Relaxed structures from a DFT study of the gas-phase ligand exchange WOF4 + Al(N(CH3)2)3 → WO(N(CH3)2)F3 + Al(N(CH3)2)2F

They can include metastable forms and fragments. Learned potentials proposed many of the starting structures.

A free molecule (2 C, 3 F, 6 H, 1 N, 1 O and 1 W atoms, singlet), relaxed in ωB97X-D3(BJ):
14
pbc="F F F"
W -0.429 -1.541 -0.17
C -0.068 1.143 -0.987
H -0.495 0.6 -1.849
H -0.76 1.962 -0.733
H 0.902 1.561 -1.305
N 0.107 0.249 0.149
C 0.669 0.855 1.345
H 1.668 1.269 1.125
H 0.76 0.105 2.14
H 0.017 1.673 1.696
F 1.166 -1.874 -1.127
F -2.245 -1.059 0.024
F -1.15 -2.582 -1.568
O -0.14 -2.361 1.261

The products' complex (1 Al, 6 C, 4 F, 18 H, 3 N, 1 O and 1 W atoms, singlet), relaxed in ωB97X-D3(BJ):
34
pbc="F F F"
W 0.542 -0.534 -2.134
F -0.561 -0.889 -3.595
F 0.695 1.275 -2.804
F 2.207 -0.868 -2.902
F -0.222 2.285 0.803
O 0.34 -1.986 -1.278
Al -0.139 0.636 0.527
C -1.756 1.494 -1.647
H -2.575 1.822 -0.989
H -2.156 1.3 -2.654
H -1.016 2.295 -1.708
N -1.153 0.256 -1.093
C -2.233 -0.738 -0.882
H -3.01 -0.307 -0.232
H -2.688 -1.013 -1.848
H -1.841 -1.643 -0.408
C 2.397 -0.697 0.283
H 3.259 -0.96 -0.351
H 1.842 -1.61 0.52
H 2.766 -0.255 1.221
N 1.529 0.279 -0.418
C 2.3 1.53 -0.625
H 2.703 1.869 0.341
H 1.663 2.319 -1.033
H 3.134 1.348 -1.321
C -0.814 0.269 3.226
H -0.091 -0.011 4.019
H -1.82 -0.028 3.585
H -0.801 1.365 3.132
N -0.489 -0.361 1.958
C -0.5 -1.805 2.053
H -0.252 -2.275 1.09
H 0.234 -2.173 2.799
H -1.493 -2.19 2.363

An intermediate (1 Al, 6 C, 4 F, 18 H, 3 N, 1 O and 1 W atoms, singlet), relaxed in ωB97X-D3(BJ):
34
pbc="F F F"
W -1.346 0.914 -2.436
F -2.768 0.195 -1.488
F 0.25 1.792 -2.797
F -2.296 2.483 -2.739
F -0.961 1.795 -0.453
O -1.498 0.037 -3.854
Al -0.063 0.492 0.362
C 2.19 0.672 2.079
H 3.113 0.063 1.995
H 2.464 1.603 2.616
H 1.482 0.124 2.718
N 1.604 0.957 0.784
C 2.468 1.778 -0.038
H 1.958 2.097 -0.96
H 2.772 2.702 0.494
H 3.401 1.252 -0.329
C 1.183 -0.727 -1.996
H 1.074 -1.208 -2.982
H 1.764 -1.388 -1.335
H 1.736 0.208 -2.114
N -0.15 -0.485 -1.389
C -0.814 -1.804 -1.219
H -0.985 -2.275 -2.201
H -1.766 -1.691 -0.692
H -0.164 -2.459 -0.62
C -2.473 0.039 1.842
H -2.743 0.972 1.325
H -2.632 0.2 2.927
H -3.197 -0.738 1.52
N -1.105 -0.335 1.551
C -0.71 -1.556 2.215
H 0.329 -1.829 1.962
H -0.762 -1.469 3.32
H -1.354 -2.416 1.931

The reactants' complex (1 Al, 6 C, 4 F, 18 H, 3 N, 1 O and 1 W atoms, singlet), relaxed in ωB97X-D3(BJ):
34
pbc="F F F"
W 0.584 2.666 -0.365
F 2.44 2.999 -0.39
F 0.08 4.437 -0.567
F 0.712 2.504 -2.207
F 0.7 2.895 1.468
O -0.953 1.808 -0.27
Al -0.57 -0.017 -0.041
C -0.498 -1.74 2.193
H 0.256 -1.597 2.996
H -1.329 -2.328 2.632
H -0.032 -2.371 1.416
N -0.952 -0.484 1.637
C -1.546 0.384 2.629
H -2.433 -0.08 3.106
H -1.875 1.331 2.175
H -0.836 0.637 3.444
C 2.08 0.138 -1.317
H 2.299 -0.931 -1.172
H 1.524 0.249 -2.253
H 3.028 0.692 -1.397
N 1.286 0.63 -0.171
C 2.061 0.393 1.07
H 1.472 0.673 1.95
H 2.999 0.972 1.056
H 2.305 -0.678 1.145
C -1.792 -2.262 -1.259
H -1.251 -3.104 -1.736
H -1.913 -2.501 -0.192
H -2.805 -2.231 -1.707
N -1.095 -1.002 -1.427
C -1.001 -0.606 -2.816
H -0.364 -1.292 -3.411
H -1.997 -0.589 -3.3
H -0.584 0.409 -2.917
